Calculated properties

Within GGA-PBEsol, In3GaAlAs5 (R3m, rhombohedral) (cell parameters taken from In3GaAlP5) is found to have a harmonic average of the effective mass of holes over crystal directions of 0.095 mₑ.